Simulation summary

Crystal & Space group & Theory & Density of states within about 0.2 eV of the Fermi level [states/eV per atom] \\
\hline
tetragonal LaPdGe$_2$Si & I4mm & rev-vdW-DF2 & 0.270 \\
orthorhombic WAl$_2$ & Cmcm & DFT-PBEsol & 0.268 \\